DFT results

With GGA-PBEsol, we obtain for AlSb a calculated E_g (direct) of 1.456 eV. As measured, it has a smallest direct gap of 2.22 eV (300 K, optical).